{"formula": "In3GaSb3As", "sg": "Pm", "xc": "DFT (r2SCAN)", "remark": "doubtful: this method may have relaxed the cell to another structure than the given one", "energy of formation [eV/atom]": -0.19}
{"formula": "La4ZrSc3Bi2Sb2", "sg": "C2", "xc": "DFT (r2SCAN)", "energy of formation [eV/atom]": -0.89}
{"formula": "Rb4Al2InGa3", "sg": "Cm", "xc": "SCAN+rVV10", "remark": "doubtful: it includes the strain energy of another functional's geometry", "energy of formation [eV/atom]": -0.16}
{"formula": "Ni2BiS", "sg": "Pmma", "case": "2D slab, 1 layer thick", "xc": "DFT-LDA", "remark": "doubtful: it includes the strain energy of another functional's geometry", "energy of formation [eV/atom]": -0.21}
{"formula": "Cu3Ag2Cd", "sg": "Cmmm", "xc": "rMS-RPBEl", "remark": "doubtful: it includes the strain energy of another functional's geometry", "energy of formation [eV/atom]": 0.09}
{"formula": "Mg6AuBi2", "sg": "P-62m", "xc": "DFT (r2SCAN)", "energy of formation [eV/atom]": -0.36}
{"formula": "MgCdZnSe3", "sg": "Imm2", "xc": "SCAN+rVV10", "remark": "doubtful: it includes the strain energy of another functional's geometry", "energy of formation [eV/atom]": -0.94}
{"formula": "Pt5PdGe2Si", "sg": "Amm2", "xc": "DFT (PBEsol)", "energy of formation [eV/atom]": -0.54}
{"formula": "Co5Si", "sg": "P4/mmm", "xc": "mBEEF", "remark": "doubtful: it includes the strain energy of another functional's geometry", "energy of formation [eV/atom]": -0.19}
{"formula": "Y5GaGe3", "sg": "Cm", "xc": "DFT (r2SCAN)", "energy of formation [eV/atom]": -0.88}
{"formula": "Ta5Se2", "sg": "I4/mmm", "xc": "DFT-LDA", "remark": "doubtful: it includes the strain energy of another functional's geometry", "energy of formation [eV/atom]": -0.37}
{"formula": "SmCuSi", "sg": "P63/mmc", "xc": "DFT (r2SCAN)", "energy of formation [eV/atom]": -0.56}
{"formula": "AlInB6N6P2", "sg": "C2", "xc": "r²SCAN+D3(BJ)", "energy of formation [eV/atom]": -0.57}
{"formula": "FeCo4Pd5", "sg": "Pmmm", "xc": "PET-OMat-S (machine-learned potential)", "energy of formation [eV/atom]": 0.04}
{"formula": "SrPt2CuGa", "sg": "I-4m2", "xc": "SevenNet-0 (machine-learned potential)", "energy of formation [eV/atom]": -0.64}
{"formula": "FeCuPt3Pd4", "sg": "Fmm2", "xc": "SevenNet-0 (machine-learned potential)", "energy of formation [eV/atom]": -0.07}